Task: estimate the ωB97M-V//ωB97X-D3(BJ) result for gaseous SnMe3(CF3) (name: trimethyl(trifluoromethyl)tin).
Answer: energy change of the cation on relaxation from the neutral geometry -1.31 eV